Calculated properties

compound	symmetry	functional	remark	result
In2 Li1 Ru1	Fm3̄m, #225	PBEsol + Boltzmann transport	the same calculation in r2SCAN missed its lab check	carrier mean free path of the electrons at 295 K, as the ρλ product over the electron-phonon resistivity 9.66 nm; current-weighted electron MFP at 295 K 10.5 nm
fcc lithium	-	r2SCAN + Boltzmann transport	-	carrier mean free path of the electrons at 295 K, as the ρλ product over the electron-phonon resistivity 11.0 nm; current-weighted electron MFP at 295 K 11.9 nm
B27 titanium monosilicide	-	r2SCAN + Boltzmann transport	this method missed its lab check	a-axis electron mean free path at 295 K, ρλ/ρph 15.4 nm; electron mean free path in the b direction at 295 K, as the ρλ product over the electron-phonon resistivity 14.7 nm; λc at 295 K, electron mean free path from (ρλ)_c/ρph,c 15.7 nm; current-weighted electron mean free path along the a axis at 295 K 16.3 nm; electron mean free path along [010], weighted by contribution to the current, at 295 K 15.5 nm; current-weighted average electronic mean free path in the c direction at 295 K 16.7 nm
half-Heusler NiZnSb	-	r2SCAN + spin-orbit coupling + Boltzmann transport	the same calculation in r2SCAN missed its lab check	carrier mean free path of the electrons at 295 K, as the ρλ product over the electron-phonon resistivity 12.5 nm; current-weighted electron MFP at 295 K 13.2 nm
B2 V3	P4/mbm, #127	RPBE + Boltzmann transport	the same calculation in r2SCAN missed its lab check	a-axis electron mean free path at 295 K, ρλ/ρph 13.2 nm; λc at 295 K, electron mean free path from (ρλ)_c/ρph,c 13.6 nm; current-weighted electron mean free path along the a axis at 295 K 14.6 nm; current-weighted average electronic mean free path in the c direction at 295 K 14.8 nm
D022 VNi3	I4/mmm	RPBE + Boltzmann transport	the same calculation in r2SCAN missed its lab check	a-axis electron mean free path at 295 K, ρλ/ρph 7.79 nm; λc at 295 K, electron mean free path from (ρλ)_c/ρph,c 7.76 nm; current-weighted electron mean free path along the a axis at 295 K 8.62 nm; current-weighted average electronic mean free path in the c direction at 295 K 8.65 nm
Ga1 Li2 Pd1	F4̄3m, #216	RPBE + Boltzmann transport	the same calculation in r2SCAN missed its lab check	carrier mean free path of the electrons at 295 K, as the ρλ product over the electron-phonon resistivity 8.92 nm; current-weighted electron MFP at 295 K 9.42 nm
Pd1 Y1	Cmcm, #63	r2SCAN + spin-orbit coupling + Boltzmann transport	the same calculation in r2SCAN missed its lab check	a-axis electron mean free path at 295 K, ρλ/ρph 7.88 nm; electron mean free path in the b direction at 295 K, as the ρλ product over the electron-phonon resistivity 8.40 nm; λc at 295 K, electron mean free path from (ρλ)_c/ρph,c 8.05 nm; current-weighted electron mean free path along the a axis at 295 K 8.75 nm; electron mean free path along [010], weighted by contribution to the current, at 295 K 8.78 nm; current-weighted average electronic mean free path in the c direction at 295 K 8.70 nm
In1 Ir1 Li2	F4̄3m, #216	RPBE + Boltzmann transport	the same calculation in r2SCAN missed its lab check	carrier mean free path of the electrons at 295 K, as the ρλ product over the electron-phonon resistivity 14.0 nm; current-weighted electron MFP at 295 K 15.0 nm
θ-CuGa2	P4/mmm	PBEsol + Boltzmann transport	the same calculation in r2SCAN missed its lab check	a-axis electron mean free path at 295 K, ρλ/ρph 13.9 nm; λc at 295 K, electron mean free path from (ρλ)_c/ρph,c 14.2 nm; current-weighted electron mean free path along the a axis at 295 K 14.5 nm; current-weighted average electronic mean free path in the c direction at 295 K 14.5 nm
CaCu2Si2	I4/mmm	r2SCAN + Boltzmann transport	this method missed its lab check	a-axis electron mean free path at 295 K, ρλ/ρph 14.8 nm; λc at 295 K, electron mean free path from (ρλ)_c/ρph,c 14.5 nm; current-weighted electron mean free path along the a axis at 295 K 15.4 nm; current-weighted average electronic mean free path in the c direction at 295 K 15.0 nm
In1 Ru1 Sc2	P4/mmm, #123	r2SCAN + spin-orbit coupling + Boltzmann transport	the same calculation in r2SCAN missed its lab check	a-axis electron mean free path at 295 K, ρλ/ρph 12.6 nm; λc at 295 K, electron mean free path from (ρλ)_c/ρph,c 13.9 nm; current-weighted electron mean free path along the a axis at 295 K 13.5 nm; current-weighted average electronic mean free path in the c direction at 295 K 14.3 nm
D022 HfGa₃	-	RPBE + Boltzmann transport	the same calculation in r2SCAN missed its lab check	a-axis electron mean free path at 295 K, ρλ/ρph 11.9 nm; λc at 295 K, electron mean free path from (ρλ)_c/ρph,c 12.0 nm; current-weighted electron mean free path along the a axis at 295 K 12.6 nm; current-weighted average electronic mean free path in the c direction at 295 K 12.5 nm
Mo3B2	P4/mbm	PBEsol + Boltzmann transport	the same calculation in r2SCAN missed its lab check	a-axis electron mean free path at 295 K, ρλ/ρph 4.56 nm; λc at 295 K, electron mean free path from (ρλ)_c/ρph,c 3.92 nm; current-weighted electron mean free path along the a axis at 295 K 5.07 nm; current-weighted average electronic mean free path in the c direction at 295 K 4.51 nm